gaseous SiCl2(OH2), name: aquadichlorosilicon / G0W0@ωB97X-D3(BJ)//ωB97X-D3(BJ) / negative of the energy of occupied level 7 relative to vacuum, counted from the highest, degenerate levels grouped: 14.8 eV / negative of the energy of occupied level 8 relative to vacuum, counted from the highest, degenerate levels grouped: 16.4 eV / negative of the energy of occupied level 9 relative to vacuum, counted from the highest, degenerate levels grouped: 18.1 eV
bare (110) surface of RuAl, ordered monolayer of the phosphonic acid C12H11O3P (R-PO(OH)2 → RPO3H* + ½ H2, R = biphenyl-4-yl), molecules packed at 3.99 per nm², 2 to a cell / r²SCAN+rVV10 on rev-vdW-DF2 geometries (remark: not checked against measurements; r2SCAN+rVV10's magnetism here may be an artefact) / reaction energy per molecule relative to the uncoated surface and gas-phase molecules (negative = favorable): -2.69 eV / substrate workfunction (WF) before SAM deposition: 4.81 eV
breakdown of Ru(CH$_3$)(CO)$_2$ already adsorbed on ruthenium (0001) into Ru(CH$_3$)(CO)* and CO* / harmonic transition-state theory on rev-vdW-DF2 (remark: this method missed its lab check on barriers; a ligand is bound by another atom than usual) / log10 of the forward rate constant in s⁻¹ at 200 °C: 9.9 / log10 of the forward rate constant in s⁻¹ at 300 °C: 10.5 / log10 of the forward rate constant in s⁻¹ at 400 °C: 10.9
hydroxylated (110) face of rutile SnO$_2$ with 4.7 terminal OH and 4.7 bridging OH per nm², reaction O-H* + ZnEt2 → O-ZnEt* + C2H6 (first ligand exchange), in-plane supercell area 1.29 nm² / r²SCAN+rVV10 (remark: charge probably enters the slab's conduction band, so it's sensitive to the k-mesh and method; sensitive to the slab's thickness; the path was followed in a higher electronic state; the surface has already gained unpaired spins) / ΔE$_{ZPE}$ of the intrinsic activation barrier (adsorbed state → TS): -0.11 eV / ZPE shift of the initial-state adsorption energy (before reaction): -0.02 eV
amorphous InGaZnO$_4$ capped with amorphous Al$_2$O$_3$, O atom (bonded to 1 Al at 1.80 Å, 1 Ga at 1.83 Å and 1 In at 2.14 Å; 2.6 Å from the defect's centre; 0.4 Å into the amorphous Al2O3 from the interface) at an O vacancy with added F (charge +1; 2.3 Å into the amorphous Al2O3 from the interface) in a stack / PBEsol ΔSCF on HSE06 geometries (remark: atoms' shifts narrowly missed their lab check; one small model of the interface) / O 1s binding energy shift relative to the average inside the defect-free amorphous Al$_2$O$_3$: 0.20 eV / initial-state component of the O 1s binding-energy shift, referenced to the average peak position inside the pristine a-Al$_2$O$_3$: 0.82 eV / final-state contribution to the O 1s core-level shift relative to the mean line inside defect-free amorphous Al$_2$O$_3$: -0.62 eV
gaseous WCl5(PMe3), name: pentachloro(trimethylphosphine)tungsten / G0W0@ωB97X-D3(BJ)//ωB97X-D3(BJ) (remark: not checked against measurements) / negative of the energy of occupied level 13 relative to vacuum, counted from the highest, degenerate levels grouped: 13.4 eV / negative of the energy of occupied level 14 relative to vacuum, counted from the highest, degenerate levels grouped: 13.6 eV / negative of the energy of occupied level 15 relative to vacuum, counted from the highest, degenerate levels grouped: 13.9 eV / negative of the energy of occupied level 16 relative to vacuum, counted from the highest, degenerate levels grouped: 14.6 eV / negative of the energy of occupied level 17 relative to vacuum, counted from the highest, degenerate levels grouped: 14.7 eV / negative of the energy of occupied level 18 relative to vacuum, counted from the highest, degenerate levels grouped: 15.1 eV
clean (110) surface of GaSb, etch step (*Cl)(*SbCl)GaCl2 → the surface without it + GaCl3(g) (GaCl3 leaving; once the site has reacted with 3 Cl2), 1.58 nm² slab cell / HSE06-D3(BJ)//r²SCAN+rVV10 (remark: not checked against measurements; it's only for a move to another site; other bonds change too; the saddle may be that of another motion) / forward barrier measured from an intermediate: 0.77 eV / barrier for the reverse step, starting from the adsorbed products: 1.23 eV / largest cumulative energy rise from any state to a later one on the reaction and desorption pathway: 1.74 eV
interstitial O near the interfaces of the Si(001)/SiO$_2$/ZrO$_2$ stack, amorphous SiO$_2$ side, 0.9 Å from Si/SiO$_2$ interface 1 at the upper Si(001) face, +1 charge state bonded to 2 Si, -2 state to 2 Si / HISS (remark: one site in one model; one charge is only metastable; its rebonding leaves an atom further out short of a bond; the defect moves or rebonds away from this site; not converged with the cell's size; its depth differs with its charge; the same calculation in HSE06 missed its lab check) / thermodynamic transition level ε(+1/-2) relative to the Si valence band maximum: -0.05 eV / thermodynamic transition level ε(-1/-2) relative to the Si valence band maximum: -1.30 eV
clean (0001) surface of β-Si$_3$N$_4$, reacted SiMe2(NMe2)2 (split into C6H17N2Si (on N and Si) and H (on N)), θ = 0.67 nm⁻² / r²SCAN on r²SCAN+rVV10 geometries (remark: the surface is metastable, as it has a lower form; other products may be lower) / vacuum level (VL) shift due to the adsorbate, referenced to the adsorbate-free surface: -1.37 eV
gaseous AlCl2(NiPr2), name: dichloro(diisopropylamido)aluminium / G0W0@ωB97X-D3(BJ)//ωB97X-D3(BJ) (remark: not checked against measurements) / negative of the energy of occupied level 8 relative to vacuum, counted from the highest, degenerate levels grouped: 12.9 eV / negative of the energy of occupied level 9 relative to vacuum, counted from the highest, degenerate levels grouped: 13.3 eV / negative of the energy of occupied level 10 relative to vacuum, counted from the highest, degenerate levels grouped: 13.7 eV / negative of the energy of occupied level 11 relative to vacuum, counted from the highest, degenerate levels grouped: 13.9 eV / negative of the energy of occupied level 12 relative to vacuum, counted from the highest, degenerate levels grouped: 14.5 eV / negative of the energy of occupied level 13 relative to vacuum, counted from the highest, degenerate levels grouped: 15.0 eV
cubic iridium (Ir) [Fm$\bar{3}$m], cleavage along a (111) plane decorated with H interstitials, H at the cleaved surface after relaxation, H areal density 7.82 nm⁻², i.e. 1 per 2 in-plane primitive cells, uncharged cell, interlayer spacing 2.22 Å at the cut / DFT (r2SCAN) / workfunction (of the face with H): 5.47 eV
clean Ta(110), B atom (in BCl; bonded to Cl, and to 4 Ta of the surface) of reacted BCl3 (split into BCl (on Ta) and 2 × Cl (on Ta)), θ = 0.81 nm⁻² / r²SCAN ΔSCF on r²SCAN+rVV10 geometries (remark: not checked against measurements; other products may be lower) / work-function-corrected B 1s binding energy shift vs. B with 3 bonded Cl neighbours in BCl$_3$ vapour (Φ of the adsorbate-free surface added): -7.09 eV / initial-state B 1s binding energy shift (vs. B bound to 3 Cl in gaseous BCl$_3$, work function of the adsorbate-free surface added): -2.99 eV / final-state (FS) term of the B 1s CLS (ref. B bound to 3 Cl in BCl$_3$ gas, adsorbate-free surface WF added): -4.10 eV